Calculated properties

When Fe5Co4Ge (C2/m, monoclinic) is calculated with PBEsol, the magnetic moment is 1.88 μB/atom.

When the (10-10) surface of Sc6Sn2Si (P-62m) (6.6 Å film) is calculated with r2SCAN+SOC, the DOS within ~0.2 eV of E_F is 1.430 states/eV per atom.

We ran r2SCAN on the (10-11) surface of W6Ni7 (R-3m) (12.1 Å film) and found that its work function is 4.59 eV.

When the (100) surface of Nb3Ru4Cu (I4/mmm) (6.6 Å film) is calculated with HISS, the calculated VBM–CBM gap is 0.00 eV.

We ran HSEsol on a Cd dopant on a Bi site (Cd_Bi) in Zr2BiAs (P6_3/mmc, hexagonal) (sublattice concentration 1/8) and found that its DOS within ~0.4 eV of E_F is 0.337 states/eV per atom.

We ran HSE06 on Pb4Cd3S7 (Cm) and found that its calculated largest energy gap near the Fermi level is 1.254 eV and its calculated E_gap (HOMO-LUMO) is 1.254 eV.

We ran HISS on the (100) SrAgTeF surface (P4/nmm, tetragonal) (film 8.6 angstroms in thickness) and found that its electron affinity is 2.11 eV.

When a Sn dopant on an Ir site (Sn_Ir) in Cr3Ir (Pm-3n, cubic) (x_Sn = 12.5%) is calculated with MS1, the DOS within ~0.4 eV of E_F is 1.172 states/eV per atom.

When MoIr2Al (P4/mmm, tetragonal) is calculated with PBEsol, the elastic Debye temperature θ_D is 459.8 K.

We ran PBEsol on Ge substituting for Al (site 3 of 3) in SrAl12 (C2/m) (1 in 24) and found that its substitution energy is 0.06 eV.

When a Pb dopant on an Ag site (Pb_Ag) in α-AgGaO2 (R-3m, rhombohedral) (sublattice concentration 1/7) is calculated with r2SCAN, the calculated largest energy gap near the Fermi level is 1.529 eV and the calculated E_gap (HOMO-LUMO) is 0.000 eV. In experiments on undoped AgGaO2 (α, delafossite, R-3m), the band gap is 2.38 eV.

When an atomically thin sheet of CuAsO2 is calculated with TM, the electron affinity is 2.48 eV.